Computed values

crystal; symmetry; system; method; remark; effective mass of electrons [m_e]
SnSiO4; C2; -1% biaxial strain in the (001) plane; DFT-PBE; -; 0.65
PtBrCl; No. 9; -; DFT (LDA); -; 0.58
scandium niobate; No. 119; -; DFT-PBEsol; doubtful; 0.47
Ge2Sb2S2Te3; No. 8; -; DFT (LDA); doubtful: the gap is so narrow that the bands may be inverted; 0.13
ordered Ga0.25Al0.75As; No. 9; -; DFT-r2SCAN; doubtful; 0.35
Sc2In2Al3N7; No. 160; (0001) plane strained biaxially by +3%; DFT-PBEsol; -; 0.54
ordered In0.25Sc0.75N; No. 187; -; DFT-PBE; -; 0.24
antifluorite potassium telluride; -; -; LDA (VWN); -; 0.28
ordered PbS0.2Te0.8; No. 139; (001) plane strained biaxially by -1%; AM05; -; 0.17
LiAgF4; No. 14; uniaxially strained by +1.5% along [100]; DFT-r2SCAN; doubtful; 3.55
Sc2Ge2Te5; No. 164; -; DFT (LDA); -; 0.44
ordered Hf0.25Ti0.75O2; No. 12; uniaxially strained by -3% along [010]; GFN1-xTB (tight binding); doubtful; 1.38
Y2HfGeO7; No. 8; P = 7.5 GPa; DFT-PBE; -; 0.59
PVO4; No. 88; -; PBE+U; doubtful; 3.57
LiBi2NbO6; No. 6; (010) plane strained biaxially by +2%; DFT-PBE; -; 1.07
cubic potassium cadmium fluoride; No. 221; P = 12 GPa; DFT-PBEsol; -; 0.45
AgLi2F3; No. 139; -; DFT-PBEsol; -; 0.68
CuAlAsCl; No. 160; (0001) plane strained biaxially by +1.2%; vdW-DF-cx; -; 0.19
GeSi2N4; P21/m; +1% biaxial strain in the (001) plane; DFT (LDA); -; 0.48
Pb2ZrHfO6; No. 160; -; GLLB-SC; -; 0.40
Ti2N2O; No. 36; -; PBE+U; -; 0.90
rutile germanium dioxide; -; uniaxially strained by -0.8% along [100]; DFT-PBE; -; 0.21
ordered Ga0.5Al0.5Sb; No. 160; uniaxially strained by -4.5% along [11-20]; GLLB-SC; doubtful; 0.18
Sc2AlN3; No. 8; -; revPBE; -; 0.59